* polar orthorhombic (Pca21) ZrO2 with Lu on 12.5% of the cation sites and compensating vacancies on 3.12% of the O sites, stress-free, one quasi-random Zr28Lu4O62 cell, uniform polarization reversal through the tetragonal structure: HSE06 on r²SCAN+rVV10 geometries (remark: not checked against measurements; the path passes a structure below both polar states) activation barrier for ferroelectric switching 10.0 meV per formula unit